| Formula | System | Method | Remark | ε(0/-1) − E_VBM, GaAs [eV] |
|---|---|---|---|---|
| Ga on As's site near the interface of Al2O3 on As-terminated GaAs(001) | 6.5 Å into the GaAs from interface 2, the lower As-terminated (001) face of GaAs against Al2O3, at a site bonded to 4 Ga | DFT-r2SCAN | one site in one model; not converged with the cell's size; the same calculation in HSE06 missed its lab check | 0.22 |